Computed values

DFT-PBEsol gives the neutral O_i defect in GaHf2N (space group #194) (relative to the pure elements, supercell of 32 atoms) an E_f of -2.8 eV.

PET-OMat-S (machine-learned potential) predicts that the neutral v_Fe defect (next to 8 Fe) in GaFe5Ge2 (space group #139) (relative to the pure elements, supercell of 32 atoms) has an E_f of 1.6 eV.

DFT-PBEsol predicts that a neutral Al vacancy in Ti4Al3 (space group Cmmm) (28-atom cell, Al-rich) has an E_f of 2.5 eV.

DFT-PBEsol predicts that a neutral Au-on-Sr antisite in Sr2AuSb (space group P4/mmm) (32-atom cell, from the pure elements) has an E_f of 2.3 eV.

DFT-PBEsol gives the neutral Al_Ga defect in ordered Ga0.5Al0.5P0.5Sb0.5 (space group #115) (relative to the pure elements, supercell of 32 atoms) an E_f of -0.2 eV.

DFT-PBEsol predicts that the neutral H_i defect in NiFe2V (space group #123) (relative to the pure elements, supercell of 32 atoms) (remark: doubtful) has an E_f of -0.3 eV.

DFT (r2SCAN) predicts that the neutral v_Mo defect in AlMoTiC (space group #186) (relative to the pure elements, supercell of 32 atoms) has an E_f of 3.4 eV.

DFT-PBEsol predicts that the neutral F_i defect in AlLiRb2H6 (space group #164) (relative to the pure elements, supercell of 60 atoms) has an E_f of -3.2 eV.

DFT (LDA) gives the neutral v_Mg defect in MgSb4Te7 (space group #164) (relative to the pure elements, supercell of 48 atoms) (remark: doubtful: it includes the strain energy of another functional's geometry) an E_f of 2.2 eV.

DFT-PBEsol predicts that the neutral Si_Mg defect in AgLaMgSi2 (space group #119) (relative to the pure elements, supercell of 25 atoms) has an E_f of 0.9 eV.

r²SCAN+rVV10 gives the neutral v_O defect in MoOBr4 (space group #79) (relative to the pure elements, supercell of 30 atoms) an E_f of 3.0 eV.

r²SCAN+D3(BJ)-ATM+SOC predicts that the neutral v_Ga defect (site 2 of 2) in ordered In0.4Ga0.6Sb (space group #119) (relative to the pure elements, supercell of 30 atoms) (remark: doubtful: it includes the strain energy of another functional's geometry) has an E_f of 2.7 eV.

SOGGA11 predicts that the neutral v_Zn defect (next to 8 La, 2 Pt and 4 Zn) in Zn5PtLa6 (space group #12) (relative to the pure elements, supercell of 36 atoms) (remark: doubtful: it includes the strain energy of another functional's geometry) has an E_f of 0.1 eV.

SG4 predicts that the neutral As_Nb defect (site 2 of 2) in AlNb4C2As (space group #187) (relative to the pure elements, supercell of 32 atoms) has an E_f of 4.3 eV.

DFT (r2SCAN) predicts that the neutral v_Sr defect (next to 4 Au and 8 P) in AuSrP (space group #47) (relative to the pure elements, supercell of 24 atoms) has an E_f of 3.6 eV.

DFT (r2SCAN) gives the neutral v_Al defect (site 1 of 2) in ordered Sc0.4Ga0.2Al0.4N (space group #160) (relative to the pure elements, supercell of 40 atoms) (remark: doubtful) an E_f of 8.2 eV.

vdW-DF-cx gives the neutral Nb_Ru defect (next to 8 Nb and 6 Ru) in ZnRu5Nb4 (space group #123) (relative to the pure elements, supercell of 40 atoms) (remark: doubtful: it includes the strain energy of another functional's geometry) an E_f of -0.4 eV.

hybrid DFT (HSE06) predicts that the neutral Mg_Ga defect in GaPt2Mg (space group #194) (relative to the pure elements, supercell of 32 atoms) (remark: doubtful: it includes the strain energy of another functional's geometry) has an E_f of 0.3 eV.

DFT (r2SCAN) gives the neutral v_Pt defect in Au7Pt (space group #225) (gold-rich, 32 atoms/cell) an E_f of 0.8 eV.

r²SCAN+rVV10 predicts that a neutral In vacancy in Sc2In2GaN5 (space group R-3m) (30-atom cell, from the pure elements) has an E_f of 5.3 eV.

hybrid DFT (HSE06) predicts that the neutral Nb_Ti defect (site 1 of 3) in Ti5NbSi6 (space group #71) (relative to the pure elements, supercell of 24 atoms) (remark: doubtful: it includes the strain energy of another functional's geometry) has an E_f of 0.3 eV.

r²SCAN+SOC gives the neutral Mg_Pt defect (site 2 of 4) in Al2Pt9Mg (space group #123) (relative to the pure elements, supercell of 48 atoms) (remark: doubtful: it includes the strain energy of another functional's geometry) an E_f of -1.0 eV.

DFT (r2SCAN) predicts that the neutral v_La defect in YLa2O3 (space group #164) (relative to the pure elements, supercell of 24 atoms) has an E_f of 1.3 eV.

DFT (r2SCAN) gives the neutral Va_Hf defect (site 3 of 3) in VZr2Hf3N6 (space group #99) (relative to the pure elements, supercell of 48 atoms) (remark: not the ground state; doubtful) an E_f of 3.7 eV.